Simulation summary

r2SCAN+D3 run on orthorhombic Hg3I2Te2 [Imma] finished: ΔE_f = -0.3 eV per atom
r²SCAN run on monoclinic F4HgPd [P21/c] finished: ΔE_f = -1.5 eV per atom
r²SCAN run on monoclinic CrFeLi2S4 [P2/m] finished: ΔE_f = -1.1 eV per atom
r²SCAN run on orthorhombic S3Tb2 [Cmcm] finished: ΔE_f = -2.4 eV per atom